DFT results

1. gas-phase dissociation SiF2(OSiH3)⁺ → SiF2 + SiH3O⁺ (rearranged): ωB97M-V//ωB97X-D3(BJ) (remark: not checked against measurements) 0 K dissociation energy 1.78 eV